{"formula": "V5Mo", "sg": "No. 164", "case": "W_V defect (site 1 of 3), 1 in 30", "xc": "DFT (PBEsol)", "substitution energy [eV]": -0.13}
{"formula": "TiFe3C", "sg": "No. 221", "case": "Hf_Ti defect, 1 in 8", "xc": "PET-OMat-S (machine-learned potential)", "substitution energy [eV]": -0.14}
{"formula": "PbSn4Te5", "sg": "No. 12", "case": "Sb_Sn defect (site 2 of 2), 1 in 12", "xc": "PET-OMat-S (machine-learned potential)", "substitution energy [eV]": 0.76}
{"formula": "LaPtSn", "sg": "No. 157", "case": "In_Sn defect, 1 in 9", "xc": "HSE06 hybrid DFT", "substitution energy [eV]": 0.04}
{"formula": "chalcopyrite silver indium telluride", "case": "I_Te defect, 1 in 16", "xc": "vdW-DF", "remark": "doubtful: it includes the strain energy of another functional's geometry", "substitution energy [eV]": -0.20}
{"formula": "Cd2Hg2SeTe3", "sg": "No. 25", "case": "Br_Te defect (site 1 of 2), 1 in 12", "xc": "HSE06 hybrid DFT", "remark": "doubtful: it includes the strain energy of another functional's geometry", "substitution energy [eV]": 0.09}
{"formula": "W2TiMoSe8", "sg": "No. 8", "case": "Ta_W defect (site 2 of 2), 1 in 4", "xc": "r2SCAN+D3(BJ)", "substitution energy [eV]": -0.86}
{"formula": "V3Ru5", "sg": "No. 55", "case": "Mo_V defect (8-fold site), 1 in 12", "xc": "r2SCAN meta-GGA", "substitution energy [eV]": 1.28}
{"formula": "MgNi2P2", "sg": "No. 139", "case": "Co_Ni defect, 1 in 10", "xc": "r2SCAN meta-GGA", "substitution energy [eV]": 0.19}
{"formula": "Mo3Co3Al2", "sg": "No. 155", "case": "Pb_Al defect, 1 in 8", "xc": "r2SCAN+rVV10", "substitution energy [eV]": 2.29}
{"formula": "Ag3AsO4", "sg": "P-43n", "case": "Cu substituting for As, 1 in 4", "xc": "DFT (PBEsol)", "substitution energy [eV]": 4.85}
{"formula": "La3Ir2", "sg": "No. 148", "case": "Ba_La defect (14-fold site), 1 in 18", "xc": "r2SCAN+SOC", "substitution energy [eV]": 1.06}
{"formula": "Mg2CdSe3", "sg": "No. 9", "case": "P_Se defect (site 2 of 3), 1 in 18", "xc": "DFT (PBEsol)", "substitution energy [eV]": 2.81}
{"formula": "super-Cmcm indium(III) antimonide", "case": "Mo_In defect (site 1 of 2), 1 in 12", "xc": "DFT (PBEsol)", "substitution energy [eV]": 2.22}
{"formula": "Ru2RhAl3", "sg": "No. 123", "case": "Ag_Rh defect, 1 in 4", "xc": "DFT (PBEsol)", "substitution energy [eV]": 1.57}
{"formula": "bismuth oxytelluride", "sg": "No. 139", "case": "Sb_Te defect, 1 in 5", "xc": "r2SCAN+rVV10", "substitution energy [eV]": 1.63}
{"formula": "Ca3Co2O6", "sg": "R-3c", "case": "Mg substituting for Co (site 1 of 2), 1 in 8", "xc": "HSE06 hybrid DFT", "remark": "doubtful: it includes the strain energy of another functional's geometry", "substitution energy [eV]": -1.64}
{"formula": "Sr2AuCu", "sg": "No. 11", "case": "Hf_Sr defect (next to 3 Au and 4 Cu), 1 in 16", "xc": "DFT (PBEsol)", "substitution energy [eV]": 1.52}
{"formula": "Ba2ZnO3", "sg": "No. 15", "case": "P_O defect (site 3 of 4), 1 in 12", "xc": "HSE06 hybrid DFT", "substitution energy [eV]": 4.99}
{"formula": "montroydite (mercury(II) oxide)", "case": "Bi_Hg defect, 1 in 16", "xc": "r2SCAN+D3(BJ)", "remark": "doubtful", "substitution energy [eV]": -0.51}
{"formula": "ordered In0.5Ga0.5Se", "sg": "No. 25", "case": "Pb_Ga defect (site 2 of 2), 1 in 8", "xc": "TM", "remark": "doubtful: it includes the strain energy of another functional's geometry", "substitution energy [eV]": 1.41}
{"formula": "Ag4TeO4S", "sg": "No. 198", "case": "Pb_Ag defect (3-fold site), 1 in 16", "xc": "HSE06 hybrid DFT", "substitution energy [eV]": -0.09}
{"formula": "Pd5BiSe2", "case": "In_Bi defect in a sheet, 1 in 4", "xc": "BEEF-vdW", "remark": "doubtful: it includes the strain energy of another functional's geometry", "substitution energy [eV]": -0.97}
{"formula": "SrSnTeO6", "sg": "No. 149", "case": "In_Sn defect, 1 in 6", "xc": "r2SCAN meta-GGA", "substitution energy [eV]": 2.50}